First-principles data

Task: estimate the PBEsol result for orthorhombic CrMnAs₂ in Pmn2₁, #31 (+1% biaxial strain in the (100) plane).
Answer: largest Cr–ligand distance in the first coordination shell 2.901 Å and out-of-plane strain ε_⊥ for the (100) orientation -1.041 %

Q: What does PBEsol give for FeRhNi4 in Amm2 (-1% biaxial strain in the (001) plane)?
A: The D(E) averaged from about 0.2 eV below to about 0.2 eV above E_F is 1.000 states/eV per atom, the spin polarisation in the vicinity of the Fermi level is -50.64 %, the highest spin magnetic moment among all atomic sites is 2.777 μ_B, the strain energy is 2.957 meV per atom and the average in-plane normal stress (+ tensile, − compressive) is -4.057 GPa.

Task: estimate the N12 result for NbMn8Co3 in P3m1.
Answer: net magnetization 0.29 μB per atom

Q: What does HSE06+D3(BJ) give for rhombohedral caesium oxide in R3̄m, #166?
A: The computed E_g^dir is 2.671 eV.

Q: What does EV93 give for hexagonal La₃ScSb₅ in P6₃/mcm, #193 (remark: doubtful: the k-mesh, or the interpolation on it, may be too coarse)?
A: The D(E) averaged from about 0.4 eV below to about 0.4 eV above E_F is 0.376 states/eV per atom.

Task: estimate the HSE06 result for tetragonal In₃GaAs₃P in P4/mmm, #123.
Answer: computed energy gap 0.00 eV

Q: What does HLE17 give for α-quartz germania in P3₁21, #152 (remark: doubtful)?
A: The hole conductivity effective mass (directional harmonic mean) is 5.064 m0.

Task: estimate the LDA result for orthorhombic chlorogermane in Cmc2₁, #36 (at 4 GPa).
Answer: computed energy gap 3.79 eV

Q: What does r2SCAN give for trigonal Au₇Ni₂Sn₂Sb in P3̄m1, #164 (at 12 GPa)?
A: The D(E) averaged from about 0.4 eV below to about 0.4 eV above E_F is 0.351 states/eV per atom.

Task: estimate the r2SCAN result for monoclinic Ti₆NbAl₅ in P2/m, #10 (at 16 GPa).
Answer: computed energy gap 0.00 eV

Task: estimate the PBEsol result for tetragonal Pb₃Cd₂S₅ in I4/mmm, #139.
Answer: hole conductivity effective mass (directional harmonic mean) 0.215 m0

Q: What does r2SCAN give for orthorhombic indium monosulfide in Pnnm, #58?
A: The largest S–ligand distance in the first coordination shell is 2.559 Å.

Task: estimate the HSE06 result for monoclinic Cs₂BaCd₂Se₄ in C2/m, #12.
Answer: computed E_g^dir 2.467 eV

Task: estimate the GLLB-SC result for PbCdS2 in P3m1 (at 2 GPa).
Answer: m_e* 0.45 m0

Task: estimate the HSE06 result for rhombohedral ScInGaAlO₆ in R3, #146 (remark: doubtful: the cell isn't fully relaxed).
Answer: ΔH_f -2.54 eV atom⁻¹

Q: What does PBEsol give for tetragonal niobium monoselenide in P4/nmm, #129?
A: The ΔH_f is -0.62 eV atom⁻¹.